Task: estimate the r²SCAN result for an O atom (bonded to 2 In, 1 Ga and 1 Zn at 1.87 to 2.36 Å) in low-density amorphous InGaZnO<sub>4</sub> (5.24 g/cm³) (pristine structure from quench run 4) (remark: such values missed their lab check; a learned potential made the glass).
Answer: nuclear quadrupole coupling constant C_Q of ¹⁷O 2.97 MHz and EFG asymmetry parameter η 0.41

Q: What does GGA-PBEsol give for the band of the Mo-Cl stretch of Cl bonded to Mo (mixed with the skeletal bend at Si bonded to four O; skeletal bend at Mo bonded to four Cl and two O; 2 modes per cell) at the reacting site before the step O-H* + O-MoCl4* → (O)2MoCl3* + HCl (earlier: MoCl5 binds at O-H and loses Cl as HCl) on amorphous SiO<sub>2</sub> with 4.1 OH/nm² (1.5 nm² surface cell) (remark: one small patch, and a learned potential made the glass)?
A: The average length of the stretching bonds is 2.234 Å.